low-density a-InGaZnO$_{4}$ model with ρ = 5.53 g·cm⁻³, O atom (bonded to 2 In and 2 Zn; 3.48 Å from the defect) at interstitial H (charge -1; as H on metal; nearest metals In at 1.8 Å, In at 2.0 Å, In at 3.3 Å, Zn at 3.4 Å and Ga at 3.4 Å); LAK on r2SCAN geometries (remark: such values missed their lab check; a learned potential made the glass; usually not the lowest form at this charge); ¹⁷O quadrupolar coupling constant C_Q: 3.21 MHz